Computed values

Within TASK, H interstitial near the 4H-SiC(11-20)/nitrided SiO2 interface (amorphous SiO2 layer, 1.4 Å away from interface 1, bonded to 1 nitrogen when the charge is +1 and to 1 silicon when it is -1) (remark: one site in one model; the H stays a proton, with its electrons on the stack's own atoms; its depth differs with its charge; the same calculation in HSE06 missed its lab check) is found to have a spacing of the (q/q−1) and (q+1/q) charge transition levels, U_eff = ε(q/q−1) − ε(q+1/q), at q = 0 of -2.61 eV.